Calculated properties

KNaHgSn (P2_1/m), (100)-oriented surface | r²SCAN+rVV10 | workfunction: 2.32 eV
Fe4Co3Ni (P4/mmm), (101)-oriented surface | r2SCAN meta-GGA | workfunction: 4.33 eV
Cr2Mn (P-3m1), (02-21)-oriented surface | r²SCAN+rVV10 | workfunction: 4.17 eV
ScW2Re2C4 (P-3m1), (01-13)-oriented surface | r2SCAN meta-GGA | workfunction: 3.97 eV
NiAs-type CrSe, (20-23)-oriented surface | r²SCAN+rVV10 | workfunction: 4.17 eV
SrBeSi (P6_3/mmc), (11-24)-oriented surface | r2SCAN meta-GGA | workfunction: 3.26 eV
ScBP2 (I-42d), (102) surface | r2SCAN meta-GGA | workfunction: 4.39 eV
La3Ni4 (Cmcm), (001) surface, no spin | r2SCAN meta-GGA | workfunction: 2.61 eV